Simulation summary

Cr2GaN (space group R3m), AFM, alternating (11-20) planes by PBEsol+SOC → magnetic moment 0.00 μB per atom
Ag4WO5 (space group I4/m), ε_biax = -2% in the (001) plane by DFT-r2SCAN → strain normal to the (001) plane 0.975 %
VAu4 (space group C2/m), ε_biax = -2.4% in the (001) plane by optB86b-vdW → magnetic moment 0.00 μB per atom; vs measured: unstrained VAu4 (I4/m): saturation moment per atom 0.2 μB (approximate, one of several experimental values)
InAl5PAs5 (space group P3m1) by DFT-HSE06 → theoretical smallest direct gap 1.883 eV, hole mass (harmonic mean over directions) 0.309 m_e
Pd3Ge4 (space group C2/m) by DFT-r2SCAN → mean distance from the Pd site to its first shell of neighbours 2.700 Å
ordered Hf2Fe2CuRhAl0.5In1.5 (space group Fmm2), ε_biax = -0.5% in the (001) plane by DFT-r2SCAN → density of states within about 0.4 eV of the Fermi level 0.635 states/eV per atom, spin polarisation near the Fermi level -9.32 %, largest spin moment on one atom 2.147 μB
ordered Mg0.5Hg0.25Zn0.25Te (space group P3m1) by mBEEF → hole mass (harmonic mean over directions) 0.216 m_e, median energy of the optical transitions 4.731 eV
YZn4Ga2 (space group Cmmm), at p = 5 GPa by DFT-PBEsol → volume 15.7 Å³ per atom